Simulation summary

compound & symmetry & case & functional & remark & result \\
\hline
InGaCl$_6$ & C2, No. 5 & in the InAlCl$_6$ lattice & RS-DDH & - & calculated band gap E$_g$ 6.33 eV \\
MgTi2O4 & Cmcm & +3% biaxial strain in the (001) plane, other dimensions held & PET-OMAD-S (machine-learned potential) & - & strain-induced change in total energy 23.87 meV atom⁻¹; mean biaxial stress (tension positive) 12.31 GPa \\
C$_4$H$_{10}$F$_4$GeS$_2$ & P2$_1$/c, No. 14 & - & DFT (LDA) & doubtful & electron effective mass 4.63 m0 \\
Co$_4$Ag$_3$ & R$\bar{3}$m, No. 166 & ε_[11$\bar{2}$0] = -0.75%, uniaxial & PBEsol+DMFT & - & largest long-lived d-shell local moment in the paramagnetic state 1.176 μ_B; highest instantaneous on-site magnetic moment of the d electrons 1.744 μ_B; ratio of the quasiparticle effective mass to the band mass 3.282 \\
Co$_5$Ni$_3$ & Cmmm, No. 65 & - & PBEsol+SOC & - & density of states within about 0.2 eV of the Fermi energy 1.132 states/eV per atom; highest spin magnetic moment among all atomic sites 1.674 μ_B; highest atom-resolved orbital moment m$_L$ in absolute value 0.079 μ_B \\
MnRu5Sn6 & C2/m & - & DFT-PBEsol & - & longitudinal sound velocity v$_l$ (polycrystalline) 5.056 km/s; aggregate shear-wave velocity V$_S$ 2.675 km/s; Debye temperature (elastic) 332.5 K \\
NbHf2Te3SSe2 & Cm & - & optB86b-vdW & - & density of states within about 0.2 eV of the Fermi energy 0.456 states/eV per atom \\
Pd3Co2In2 & C2/m & - & BEEF-vdW & - & V/N 16.0 Å^3/atom \\